Computed values

formula & space group & case & theory & remark & result \\
\hline
Nb₃Se₄(101̄0) surface & P6₃/m, hexagonal & - & the study of adsorption in BEEF-vdW (on RPBE's structures) & - & standard deviation of the oxygen adsorption energy over the BEEF-vdW ensemble 0.20 eV \\
LaSc₂₄In₇S₄₈ & R3, rhombohedral & - & r²SCANh & - & ΔEf -1.89 eV atom⁻¹ \\
Ti2AlN & P63/mmc & (10-10) surface & the study of adsorption in HSE06 (starting from r²SCAN's structures) & - & ΔE_H* (HSE06) -0.87 eV; ΔE_ads(OH) at the HSE06 level -1.775 eV; HSE06-calculated ΔE_H* − ΔE_OH* 0.90 eV \\
HoCuTeS & P3m1 & (11-20) surface & r²SCAN+rVV10 & 4f levels left out & EA (semi-local DFT) 3.22 eV; ionization energy (IE) calculated with a semilocal XC functional 4.31 eV \\
CdI2-type hafnium disulfide & - & - & HSE06+D3 & - & ΔEf -1.77 eV atom⁻¹ \\
ReBe₁₆Sn₁₅As₃₂(001) surface & P4̄, tetragonal & - & r2SCAN meta-GGA & - & surface energy per unit area 0.90 J/m2 \\
Ti5Re4Zn & P4/mmm & - & r2SCAN meta-GGA & - & elongation of the equilibrium crystal habit 1; flatness of the equilibrium crystal shape 1.42; proportion of the equilibrium particle surface occupied by the dominant facet type 33.1 %; ⟨γ⟩_Wulff 2.44 J/m2; ΔEf (5 nm particle) -0.120 eV atom⁻¹; sphericity of the Wulff shape 0.92 \\
Ag₈In₈NTe₁₅ & C2, monoclinic & - & r2SCAN meta-GGA & - & net magnetization 0.00 μB per atom \\
FeSi-type PdAl(110) surface & - & - & r2SCAN meta-GGA & - & vacuum work function 4.61 eV \\
LiCuAl₂Te₄ & I4̄2m, tetragonal & - & optB86b-vdW & - & net magnetization 0.00 μB per atom \\
Ti2CO & R-3m & - & r2SCAN meta-GGA & - & ΔEf -1.96 eV atom⁻¹ \\
SrCu₂Ge₂ & I4/mmm, tetragonal & - & r2SCAN meta-GGA & - & modulus of rigidity 48 GPa; Young's modulus E 121 GPa \\